First-principles data

Compound	Symmetry	System	Theory	Remark	Conduction band minimum below the vacuum level [eV]
indium phosphide	-	(110)-oriented film, with a thickness of about 10 Å	PBEsol	-	4.19
(11-20)-oriented trigonal BaSbAsO6 surface	P312, trigonal	10.3 Å thin film	HSE06	-	3.63
(010)-oriented monoclinic Rb4Au2O surface	C2/m, monoclinic	8.7 Å thin film	HISS+SOC	-	1.39
(110)-oriented tetragonal Mg2ZnN2 surface	I4/mmm, tetragonal	6.6 Å thin film	HSE03	-	3.14
LiInI4O12	-	Sn substituting for I (site 2 of 2) in a sheet, 1 in 8	r²SCAN	doubtful	5.96
(11-20)-oriented rhombohedral YZnAsO surface	R-3m, rhombohedral	9.8 Å thin film	HISS	-	2.64
(11-20)-oriented trigonal RbMoTeO6 surface	P312, trigonal	10.7 Å thin film	HSE06	-	4.38
KLuO2	R-3m	(11-20) surface, 8.4 Å film	GAM	-	1.64
(001)-oriented α-cristobalite beryllium fluoride surface	-	9.9 Å thin film	v2-sregTM	-	2.75
SrCoGe2O6	C2/c	(001) surface, 7.9 Å film	PBEsol	-	4.03
cesium borohydride	-	(001)-oriented film, ≈14-Å-thick layer with the outermost H substituted by F, indices in the ordered crystal's lattice basis	BLYP	-	0.70
monoclinic W2Se3Te	P2/m, monoclinic	freestanding sheet, 1L	r2SCAN+D3(BJ)-ATM	doubtful	3.85
(100)-oriented monoclinic Si2CGe surface	C2, monoclinic	6.9 Å thin film	PBEsol	-	4.55
Pb2Sn4S3Se3	P2/m	(110) surface, 10.8 Å film	vdW-DF2	-	4.53
(010)-oriented orthorhombic Ag3BrI2 surface	Imm2, orthorhombic	20.2 Å thin film	r2SCAN+SOC	-	4.17
(100)-oriented orthorhombic Hf2N2Se surface	Immm, orthorhombic	3.6 Å thin film	HLE16	-	4.13